Computed values

r²SCAN ΔSCF on r²SCAN+rVV10 geometries predicts that a Zr atom (bonded to 3 N and 2 C, and to 2 O of the surface) of intact adsorbed ZrCp(NMe2)3 on hydroxylated monoclinic ZrO2 (-111) facet with 4.5 μ-OH groups per nm² (adsorbate coverage of 0.75 per nm²) (remark: its lab check passed, but had no case like this; partly dissociated, with a bond stretched by over 18%; its calibration, in a metal, may not carry over; a bond of the surface opens; less sure for a transition metal in a compound) has a core-level Zr 3d5/2 binding energy (from the vacuum level of the adsorbate-free surface, calibrated to one measured line) of 185.69 eV. hybrid DFT (HSE06) gives P on N's site next to a vacancy of N in wurtzite GaN (P63mc) (net spin 0 μB at charge +3 and 1 μB at charge +2) (remark: one charge is never the lowest (negative U); such values missed their lab check) an emission width at 0 K (electron capture at charge +3) of 0.39 eV. HSE06 on r²SCAN+rVV10 geometries gives polar o-Hf0.5Zr0.5O2 with 3.12% of the cations replaced by Sr and 1.56% of the O sites left vacant as compensation ((111) film, 0% biaxial strain, Zr16Hf15SrO63 SQS cell, homogeneous polarization switching with polar and spacer layers interchanged) a calculated band gap (at the transition state) of 5.41 eV. hybrid DFT (HSE06) predicts that S on C's site next to S on C's site in C (Fd-3m) (in its lowest form at each charge) has a relaxation volume (charge 0) of 15.3 Å³, a slope of the formation energy with tensile biaxial strain in the (001) plane (charge 0) of -791 meV/%, a slope of the formation energy with tensile strain under uniaxial stress along [110] (charge 0, minimum over orientations) of -540 meV/% and a slope of the formation energy with tensile strain under uniaxial stress along [110] (charge 0, maximum over orientations) of -243 meV/%. r²SCAN+rVV10//rev-vdW-DF2 gives H2 adsorbed on Al-terminated Al3Ta(110) precovered with 8.6 Cl per nm² (surface cell area 1.4 nm²) (remark: the same calculation in rev-vdW-DF2 missed its lab check on clean surfaces; the surface itself rearranges; the layer has a lower arrangement that the search missed; may include a further rebuilding of the surface) an adsorption energy (negative if bound) of -0.05 eV and a change in adsorption energy from the clean surface (positive if weaker) of 0.00 eV. r²SCAN+rVV10 predicts that the etch step (*Ge)(*Si)Si(OH)2 + H2O(g) + H2O(g) → (*Ge)Si(OH)3 + *SiH + H2O(g) (H2O breaking the Si-Si back bond, with a second H2O as the proton's relay; once the site has reacted with 1 H2O) on (2×1)-reconstructed Si0.5Ge0.5(100) surface with each dimer atom terminated by one hydrogen atom (the Si atom with initial neighbours O 1.64 Å, O 1.65 Å, Si 2.36 Å, Ge 2.41 Å, cleaving its 2.36 Å bond, 1.22 nm² slab cell) (remark: not checked against measurements; one random arrangement of the alloy; other bonds change too) has a reaction energy (from the separated reactants to the separated products) of -0.88 eV, a reaction energy (from the separated reactants to the adsorbed products, before desorption) of -2.31 eV and a desorption energy of the gaseous product of 1.43 eV. DFT (r2SCAN) predicts that CuZn (Pm-3m, no. 221) (under (112)[-1-11] shear, all other stress components relaxed) (remark: so low a stress is rough, and there may be a later peak) has a true shear stress (at 6.6% shear strain) of 0.57 GPa, a true shear stress (at 7% shear strain) of 0.50 GPa and a true shear stress (at 10.5% shear strain) of 0.29 GPa. r²SCAN+rVV10 on rescaled rev-vdW-DF2 geometries gives Zr in place of one Si atom in the top plane of the Si-terminated MnP-type RhSi(011) surface (axes b < a < c) (remark: the same calculation in rev-vdW-DF2 missed its lab check on pure metals; reference state: a whole plane shifted sideways, so it may depend on the slab's size) a segregation energy (from the like site 4.2 Å deep, negative if this site is favored) of -1.18 eV.